Formula; System; Theory; Remark; Result
gas-phase oxidative addition Pt(acac)2 + NH3 → PtH(acac)2(NH2); acac: acetylacetonate; ωB97M-V//ωB97X-D3(BJ); this method missed its lab check on activation energies; enthalpy of the singlet transition state relative to the separated reactants at 298 K 170.1 kJ/mol
gas-phase reaction SiH3Cl + NH3 → SiH3(NH2) + HCl; -; PBE0-D3(BJ); "not checked against measurements; the barrier from the reactants' complex may be much higher"; "ΔH‡ (298 K), one step, relative to separated reactants 47.3 kJ/mol; ΔS_act at 298 K, 1 bar (one step, reactants at infinite separation) -144 J/(mol K)"
the gas-phase reaction MoO2F2 + SiH4 → MoO2HF + SiH3F; -; PBE0-D3(BJ); not checked against measurements; "ΔH‡ (298 K), one step, relative to separated reactants 64.6 kJ/mol; ΔS_act at 298 K, 1 bar (one step, reactants at infinite separation) -137 J/(mol K)"
gas-phase reaction TaF4(NEtMe) → TaHF4 + MeN=CHMe; -; PBE0-D3(BJ); "not checked against measurements; the saddle lies below the separated products"; "enthalpy of activation at 298 K (one step) 169.3 kJ/mol; Δ‡S (one step, 298 K, 1 bar) -13 J/(mol K)"
gas-phase reaction Ru(C2H5)Cp(CO) + cyclo[NHSiH2NHSiH2] → RuH(cyclo[NSiH2NHSiH2])(C2H5)Cp(CO); "second reactant: a molecular model of a silazane ring of two Si; surface modeled: silicon nitride"; PW6B95-D3(BJ)//ωB97X-D3(BJ); "not checked against measurements; a structure keeps a stray imaginary mode"; enthalpy of the singlet transition state relative to the separated reactants at 298 K 78.7 kJ/mol
gas-phase reaction C6H5NH2 + Si(NH2)4 → NH3 + Si(NH2)3(NHC6H5); "second reactant: a molecular model of an amino group; surface modeled: silicon nitride"; ωB97M-V//ωB97X-D3(BJ); not checked against measurements; enthalpy of the singlet transition state relative to the separated reactants at 298 K 112.9 kJ/mol
gas-phase reaction SeH(nPr) → SeH2 + propene; -; r2SCAN-D4//PBE0-D3(BJ); not checked against measurements; enthalpy of activation at 298 K (one step) 240.0 kJ/mol
gas-phase reaction Si(CH3)3(NHSi(CH3)3) + C6H5OH → Si(CH3)3(OC6H5) + Si(CH3)3(NH2); "second reactant: a molecular model of a phenolic hydroxyl; surface modeled: an oxidised carbon mask, or a resist"; ωB97M-V//ωB97X-D3(BJ); "not checked against measurements; part of the path wasn't followed, so the barrier may be higher"; enthalpy of the singlet transition state relative to the separated reactants at 298 K 77.0 kJ/mol
the gas-phase reaction Ag(OtBu) → Ag(OH) + Me2C=CH2; -; CCSD(T)//ωB97M-V; "not checked against measurements; a large T1 diagnostic"; enthalpy of activation at 298 K (one step) 209.8 kJ/mol
gas-phase reaction Te(NMe2)2 → TeH(NMe2) + MeN=CH2; -; ωB97M(2)//PBE0-D3(BJ); not checked against measurements; enthalpy of activation at 298 K (one step) 200.4 kJ/mol
gas-phase formation of Al(CH₃O)(CH₃)₂ and H₂ from AlH(CH₃)₂ and CH₃OH by protonolysis; -; r2SCAN-D4//ωB97X-D3(BJ); the same calculation in ωB97M-V missed its lab check on activation energies; enthalpy of the singlet transition state relative to the separated reactants at 298 K -55.4 kJ/mol
the gas-phase silylation TiCl4 + SiHCl3 → Ti(SiCl3)Cl3 + HCl; -; CCSD(T)//ωB97X-D3(BJ); "not checked against measurements; its basis overbinds saddles with such heavy atoms, so the barrier is probably too low"; enthalpy of the singlet transition state relative to the separated reactants at 298 K 206.4 kJ/mol
the gas-phase ligand exchange Ga(CH3)3 + SiH2Cl2 → Ga(CH3)2Cl + SiH2ClCH3; -; r2SCAN-D4//ωB97X-D3(BJ); not checked against measurements; enthalpy of the singlet transition state relative to the separated reactants at 298 K 82.4 kJ/mol
gas-phase reaction MoOCl4 + Si(OH)(OSiH3)3 → MoO(OH)Cl3 + SiCl(OSiH3)3; "second reactant: a molecular model of a lone silanol; surface modeled: silica"; PW6B95-D3(BJ)//ωB97X-D3(BJ); not checked against measurements; enthalpy of the singlet transition state relative to the separated reactants at 298 K 44.9 kJ/mol
gas-phase reaction La(iBu)3 → LaH(iBu)2 + Me2C=CH2; -; CCSD(T)//PBE0-D3(BJ); "not checked against measurements; the saddle lies below the separated products"; enthalpy of activation at 298 K (one step) 69.8 kJ/mol
gas-phase reaction SeMe2 + H2O → SeMe(OH) + CH4; -; r2SCAN-D4//PBE0-D3(BJ); "not checked against measurements; the barrier from the reactants' complex may be much higher"; ΔH‡ (298 K), one step, relative to separated reactants 315.8 kJ/mol
gas-phase ligand exchange MoO2(acac)2 + AlH3 → MoH(O)2(acac) + AlH2(acac); acac: acetylacetonate; PW6B95-D3(BJ)//ωB97X-D3(BJ); not checked against measurements; enthalpy of the singlet transition state relative to the separated reactants at 298 K -73.7 kJ/mol
gas-phase reaction Ru(cyclo[CHCHCHCHN])(EtCp) + Si(OH)(OSiH3)3 → Ru(EtCp)(OH) + Si(OSiH3)3(cyclo[NCHCHCHCH]); "second reactant: a molecular model of a lone silanol; surface modeled: silica"; PW6B95-D3(BJ)//ωB97X-D3(BJ); "not checked against measurements; the saddle lies below the separated products"; enthalpy of the singlet transition state relative to the separated reactants at 298 K 58.9 kJ/mol
gas-phase addition of SiH₄ to MoOF₄ to form MoH(SiH₃O)F₄; -; CCSD(T)//ωB97X-D3(BJ); "not checked against measurements; its basis overbinds saddles with such heavy atoms, so the barrier is probably too low"; enthalpy of the singlet transition state relative to the separated reactants at 298 K 141.5 kJ/mol
gas-phase reaction Zr(NMe2)3(NEtMe) → ZrH(NMe2)3 + MeN=CHMe; -; ωB97M(2)//PBE0-D3(BJ); "not checked against measurements; the saddle lies below the separated products"; enthalpy of activation at 298 K (one step) 157.9 kJ/mol
the gas-phase reaction Sn(OtBu)4 + H2S → Sn(OtBu)3(SH) + tBuOH; -; ωB97M-V//PBE0-D3(BJ); "not checked against measurements; the barrier from the reactants' complex may be much higher"; "ΔH‡ (298 K), one step, relative to separated reactants 30.5 kJ/mol; Gibbs free energy of activation at 298 K and 1 bar (one step, relative to separated reactants) 78 kJ/mol; Gibbs free energy of activation at 500 K and 1 bar (one step, relative to separated reactants) 110 kJ/mol; Gibbs free energy of activation at 700 K and 1 bar (one step, relative to separated reactants) 141 kJ/mol"
gas-phase reaction MoO2Br2 + cyclo[NHSiH2NHSiH2] → MoO2(NHSiH2NHSiH2Br)Br; "second reactant: a molecular model of a silazane ring of two Si; surface modeled: silicon nitride"; r2SCAN-D4//ωB97X-D3(BJ); "not checked against measurements; a structure keeps a stray imaginary mode"; enthalpy of the singlet transition state relative to the separated reactants at 298 K -2.0 kJ/mol
gas-phase reaction Si(CH3)3(N(CH3)2) → SiH(CH3)3 + CH3NCH2; -; ωB97M-V//PBE0-D3(BJ); this method missed its lab check on main-group barriers; activation enthalpy at 298 K (one step) 338.9 kJ/mol
gas-phase formation of MoO₂(CH₃O)Br and HBr from MoO₂Br₂ and CH₃OH by protonolysis; -; ωB97M-V//ωB97X-D3(BJ); this method missed its lab check on activation energies; enthalpy of the singlet transition state relative to the separated reactants at 298 K 32.1 kJ/mol